Computed values

the reaction CCCC* → CCC* + C* on Al/Sc-terminated Al3Sc(111)
functional: r2SCAN+rVV10//rev-vdW-DF2
remark: the same calculation in rev-vdW-DF2 missed its lab check
forward activation barrier from the adsorbed reactant: 1.29 eV

the gas-phase dissociative ionization e⁻ + HfCp2Cl → HfCp2⁺ + Cl + 2 e⁻
functional: r2SCAN-D4//ωB97X-D3(BJ)
remark: not checked against measurements
thermodynamic energy threshold E_thr at 0 K: 10.81 eV

gas-phase dissociative ionization e⁻ + tBu-amd → CH3CNC(CH3)3 + NtBu⁺ (rearranged) + 2 e⁻, parent molecule: the neutral radical of the N,N'-di-tert-butylacetamidinato ligand
functional: PBE0-D3(BJ)//ωB97X-D3(BJ)
remark: not checked against measurements
thermodynamic energy threshold E_thr at 0 K: 9.03 eV

β-ZrF4(100), reaction Zr(OCH3)* + F* + Si(CH3)3(OCH3)(g) → Zr(OCH3)2* + SiF(CH3)3(g) at a top Zr atom (originally bonded to 6 F), 1.54 nm² cell
functional: r2SCAN+rVV10
remark: not checked against measurements; a state may be metastable
ΔE of ligand uptake: -0.26 eV